Computed values

crystal, symmetry, theory, volume [Å³/atom]
MgHfO3, P4mm, SCAN, 13.4
Sn2SiGeSe8, Imm2, GGA-PBEsol, 24.8